DFT results

nickel monoaluminide (NiAl) (Pm-3m), F randomly substituted for Ni, Ni-site fraction 12%, overall site fraction 6.1/100 / PBEsol (remark: many defects may have changed form on relaxing) / density of states at the Fermi level: 0.36 states/(eV atom)
diamond (111) face with all top-layer carbon atoms singly terminated by hydrogen, gain peak (mostly the C-H stretch of CH bonded to three C; the higher in wavenumber of 2 such) in the infrared difference spectrum (after less before, reacting groups only, field normal to the surface, 20 cm-1 line width) of the step C-H* + Hf(NMe2)4 → C-Hf(NMe2)3* + HNMe2, A_cell = 0.9 nm² / r2SCAN+rVV10 (remark: the product may have lower forms) / harmonic wavenumber: 3011 cm-1
polar orthorhombic (Pca21) HfO2 with La on 12.5% of the cation sites and compensating vacancies on 3.12% of the O sites, with the dopants filling adjacent cation planes in turn, normal to the polar phase's a axis, stress-free, Hf28La4O62 cell, uniform polarization reversal with oxygen crossing the cation planes, through Pbcm / HSE06 on r2SCAN+rVV10 geometries (remark: includes an atom's hop to another site) / calculated band gap (at the transition state): 4.94 eV
bare rutile SnO₂(110) slab, etch step *OH + *OH → *O + H2O(g) (H2O forming from OH and a neighbouring OH; once the site has reacted with 2 HF), 1.29 nm² slab model / r2SCAN+rVV10 (remark: sensitive to the slab's thickness; the initial surface may have a lower form) / highest occupied level of the slab (before the step, relative to vacuum): -7.93 eV / lowest unoccupied level of the slab (before the step, relative to vacuum): -6.48 eV
monolayer-H-terminated 4H-SiC(000-1), one H per surface C atom, after adsorbing 4.1 H per nm², removal of one surface atom as CH4(g), A = 0.98 nm² per surface cell / HSE06//r2SCAN+rVV10 (remark: not checked against measurements; a rebuilt layer, which a real surface needn't reach; an upper bound; on the hexagonally stacked one of this polytype's two terraces) / removal energy (at the easiest site found, with any ligands taken from the surface): 2.01 eV
diffusion of the pair of substitutional Al and a vacancy on Si sites along the Σ11 (113)[1-10] symmetric tilt grain boundary in fluorite CoSi2 / PBEsol (remark: not checked against measurements; a lower path may exist) / migration barrier (along [1-10]): 2.45 eV / migration barrier (along [33-2]): 2.65 eV / migration barrier in the easiest direction minus the bulk's: 0.60 eV / migration barrier in the easiest direction minus the bulk's, plus the segregation energy: -1.82 eV
In-Ga-O in the amorphous phase (In:Ga at. ratio 1:2), O atom (of a hydroxyl; neighbours Ga at 1.87 Å (which has 4 O), Ga at 2.00 Å (5 O); H at 0.982 Å; 0.98 Å from the defect) at interstitial H (charge -1; as a hydroxyl; nearest metals Ga at 2.3 Å, Ga at 2.4 Å, Ga at 2.6 Å, Ga at 3.0 Å and In at 3.3 Å) / r²SCAN (remark: not checked against measurements; a learned potential made the glass; metals trap two of the electrons, and in HSE06 such forms are almost never as stable as charge +1; without the cell's charged background, about 0.2 eV higher per unit of positive charge; with the core hole its sign may differ) / initial-state O 1s binding-energy shift (relative to its element's mean in the defect-free film): 0.67 eV / initial-state O 1s binding-energy shift (relative to the same atom without the defect): 0.82 eV
niobium trialuminide (NbAl₃) (I4/mmm), Mo diffusion via vacancies, Mo on an Al site next to an Al vacancy, the lowest-energy complex having Mo shifted to Nb's site, μ limits set by elemental references or spontaneous vacancies, other phases excluded / optB86b-vdW on r2SCAN geometries (remark: the same calculation in r2SCAN missed its lab check; an upper bound; diffusion in real samples may be far faster) / activation energy of diffusion with equilibrium vacancies (Nb-rich): 2.23 eV / activation energy of diffusion with equilibrium vacancies (Al-rich): 2.79 eV
baddeleyite-type hafnium(IV) oxide, interstitial N next to a Nb atom occupying a Hf lattice site, charge +1, spin 1/2, about C1 symmetry, nucleus: O with 4 Hf at 2.13 to 2.29 Å, 2.79 Å from the atom with the most spin / DD-PBE0 on HSE06 geometries (remark: this charge is never the stable one) / isotropic ¹⁷O hyperfine coupling a: -5.56 MHz / axial ¹⁷O hyperfine coupling b (A∥ = a + 2b): -2.20 MHz / quadrupole coupling eQVzz/h of ¹⁷O: -0.80 MHz / net spin on the atom (in its Voronoi cell): 0.012 electrons
non-crystalline GeS₂, one Ne atom, in the limiting constriction of one cell, whose centre lies 2.39 Å from the nearest atom of the undistorted network, shortest contact 2.75 Å for Ne···S / PBE0-D3(BJ) on r2SCAN+rVV10 geometries (remark: not checked against measurements; a learned potential made the glass; the barrier is only a lower bound for its path; the top is approximate, as no saddle converged) / barrier to permeation (highest point of the easiest path through the glass, relative to the free gas): 0.30 eV / barrier to diffusion (highest point of the easiest path through the glass, relative to the lowest site): 0.34 eV
hydroxylated MgO(111), with 13.1 bridging OH per nm², after replacing 6.6 OH per nm² by Br, reaction OH(surface) + HBr(g) → Br(surface) + H2O(g), 0.92 nm² cell / RPBE//r2SCAN+rVV10 (remark: not checked against measurements; a rebuilt layer, which a real surface needn't reach) / mean reaction energy (from zero up to this coverage): 0.20 eV / mean reaction energy (from 3.3 per nm² up to this coverage): 0.35 eV
clean InAs(110) surface, etch step (*AsF)(*F)2InF → the surface without it + InF3(g) (InF3 leaving; once the site has reacted with 3 F2), A = 1.57 nm² per surface cell / r2SCAN+rVV10 (remark: not checked against measurements; it's only for a move to another site; the saddle covers only part of the step; the saddle may be that of another motion) / activation barrier: 0.29 eV / reverse barrier (from the adsorbed products): 0.29 eV / overall barrier (largest rise from any state to a later one, desorption included): 2.23 eV
a-In-Ga-Zn-O (In:Ga:Zn = 1:1:2) containing an O_i defect, at a site where it rests at charge 0 as a peroxide ion, with O bonded to Zn at 1.97 Å, In at 2.17 Å, and O bonded to Zn at 2.06 Å, Zn at 2.06 Å, Zn at 2.41 Å / HISS (remark: a learned potential made the glass; not checked against measurements, and a related check on crystals missed; a single hole may be bound too weakly; one site in one model) / transition level below conduction band (0/-1): 0.61 eV / transition level below conduction band (-1/-2): 1.89 eV / transition level above valence band (0/-1): 2.86 eV / transition level above valence band (-1/-2): 1.58 eV
reaction ScI3* + SiH3* → ScI2* + SiH3I* on Sc/Si-terminated ScSi(010) (axes c < a < b) / harmonic transition-state theory on RPBE//rev-vdW-DF2 (remark: the barrier may be too low, as DFT didn't follow the whole path; the path's real top is probably higher; only an estimate, as no saddle converged) / log10 of the forward rate constant in s⁻¹ (200 °C, per site at unit coverages): -4.3 / log10 of the forward rate constant in s⁻¹ (300 °C, per site at unit coverages): -1.2 / log10 of the forward rate constant in s⁻¹ (400 °C, per site at unit coverages): 1.0
Ti(CH3)2Cp2 adsorbed on N/Ti-terminated TiN(100) / detailed balance with unit sticking on optB88-vdW//rev-vdW-DF2 (remark: the same calculation in rev-vdW-DF2 missed its lab check on binding energies) / log10 of the desorption rate constant in s⁻¹ (200 °C): 6.7 / log10 of the desorption rate constant in s⁻¹ (300 °C): 8.4 / log10 of the desorption rate constant in s⁻¹ (400 °C): 9.7
zinc-blende gallium monophosphide (F-43m), Te atom occupying a P lattice site next to an O atom occupying a P lattice site, charge +1, spin 1/2, about C1 symmetry, nucleus: Ga with 4 P at 2.36 Å, 3.87 Å from the atom with the most spin, the higher in isotropic coupling's size of 2 such / HSE06 (remark: this charge is never the stable one; the isotropic part lacks core polarization) / principal ⁶⁹Ga hyperfine value (smallest in size): 104 MHz / principal ⁶⁹Ga hyperfine value (middle in size): 106 MHz / principal ⁶⁹Ga hyperfine value (largest in size): 120 MHz
layered hexagonal (held flat) AlN with P on 8.33% of the anion sites, stress-free, Al48P4N44 cell / PBEsol (remark: the same calculation in HSE06 missed its lab check) / calculated band gap (counting any defect levels): 2.63 eV
the reaction SiH2Cl2* → SiHCl2* + H* on Si-terminated C54-TiSi2(111) precovered with 1.7 C6H6 per nm², 1.82 nm² cell / harmonic transition-state theory on r2SCAN+rVV10//rev-vdW-DF2 (remark: the same calculation in rev-vdW-DF2 missed its lab check on clean surfaces' barriers) / log10 of the backward rate constant in s⁻¹ (300 °C, per site at unit coverages): 8.1 / log10 of the reaction probability per collision from the gas (300 °C, if the layer doesn't block it): 0.0
monoclinic ZrO2 (P21/c), Cl on O's site next to Ga on Zr's site, charge -1, spin 1/2, on the O site with 3 Zr at a mean 2.09 Å, about C1 symmetry, nucleus: O with 4 Zr at 2.12 to 2.30 Å, 2.12 Å from the atom with the most spin / HSE06 (remark: this charge is never the stable one) / isotropic ¹⁷O hyperfine coupling a: 1.22 MHz / axial ¹⁷O hyperfine coupling b (A∥ = a + 2b): -6.58 MHz / net spin on the atom (in its Voronoi cell): 0.073 electrons / net p spin on the atom (in its PAW sphere): 0.015 electrons
ordered Mg₀.₇₅Cd₀.₂₅Te (P-43m), interstitial Cr, alloy with an ordered atomic arrangement / DD-RSH-CAM / distance from the Cr atom to its nearest neighbour, Te (charge +2): 2.76 Å / distance from the Cr atom to its nearest neighbour, Te (charge +1): 2.82 Å / distance from the Cr atom to its nearest neighbour, Cd (charge 0): 2.73 Å
unsupported (001) nanosheet comprising 6 cationic layers of orthorhombic Pca21-Hf₀.₅Zr₀.₅O₂, polar axis c, Hf and Zr in alternate planes, 1×2 cell, with 2 × (OH⁻ added on the positive face and H⁺ added on the negative face), doped with 1 Ta for Hf and 1 N for O per 53 Å² cell, dopants in the outermost cation layer at the polarization's negative face / r2SCAN+rVV10 (remark: not checked against measurements) / solution energy (taking up monoclinic TaON and giving off monoclinic HfO2): -0.611 eV per Ta
otherwise H-covered Si(001)-2×1, reaction PCl3(g) → PCl2* + Cl* (dissociative adsorption) at neighbouring atoms of two dimers in one row (bare Si and bare Si), 2.36 nm² cell / transition-state theory on r2SCAN+rVV10 (remark: this method missed its lab check on barriers) / log10 of the rate constant of crossing the barrier in s⁻¹ (from the adsorbed state, 400 °C): 11.7 / log10 of the rate constant of crossing the barrier in s⁻¹ (from the adsorbed state, 600 °C): 11.9 / log10 of the rate constant of crossing the barrier in s⁻¹ (from the adsorbed state, 800 °C): 12.0 / log10 of the rate constant of crossing the barrier in s⁻¹ (from the adsorbed state, 1000 °C): 12.1
wurtzite gallium mononitride (P6₃mc), K atom occupying a Ga lattice site, charge +1, spin 3/2, about Cs symmetry, nucleus: K with 5 N at 2.36 to 3.20 Å, part of the defect, 2.36 Å from the atom with the most spin / HSE06 (remark: a state with opposed spins is lower; the ground state is unsure; the isotropic part lacks core polarization) / isotropic ³⁹K hyperfine coupling a: 17.9 MHz / axial ³⁹K hyperfine coupling b (A∥ = a + 2b): -1.48 MHz
RuSi (Pm-3m), dissolved Cu, rich limits set by the pure elements or spontaneous vacancies, ignoring other compounds / r²SCAN (remark: not checked against measurements) / equilibrium activation energy of diffusion as an interstitial, from its most stable site (Ru-rich): 6.59 eV / equilibrium activation energy of diffusion as an interstitial, from its most stable site (Si-rich): 6.32 eV